Calculated properties

- isolated neutral Rb–Hg diatomic system, lowest electronic state found, head-on collision, by centre-of-mass energy: scalar-relativistic r²SCAN (remark: not checked against measurements) closest-approach distance at 1 eV 2.646 angstrom, closest-approach distance at 3 eV 2.288 angstrom, closest-approach distance at 10 eV 1.876 angstrom, closest-approach distance at 30 eV 1.545 angstrom, closest-approach distance at 100 eV 1.225 angstrom, closest-approach distance at 300 eV 0.969 angstrom
- gaseous COBr, name: bromooxocarbon: binary-encounter-Bethe (BEB) theory on Hartree-Fock orbitals with an ωB97M-V threshold (remark: not checked against measurements) maximum total EI cross section 6.48 Å², position of the maximum in the electron ionisation cross-section 75 eV
- gas-phase reaction e + SnCl₃(OAc) → SnCl₂(OAc) + Cl⁺ + 2e: ωB97M-V//ωB97X-D3(BJ) (remark: not checked against measurements) thermochemical threshold E_th(0 K) 16.52 eV
- alpha-cristobalite SiO₂ (101) surface bearing 4.9 F per square nanometre, ligand transfer F* + SiCl4 → Cl* + SiFCl3, which hands Cl to a top Si atom (originally bonded to 3 O and 1 F), 1.63 nm² cell: HSE06-D3(BJ)//r²SCAN+rVV10 (remark: r2SCAN+rVV10 missed its lab check on barriers) barrier height measured from the adsorbed state 2.14 eV, transition-state energy relative to the separated reactants 1.72 eV, transition-state energy relative to the adsorbed products 2.18 eV, E_a,overall (largest rise from any state to a later one, incl. desorption) 2.14 eV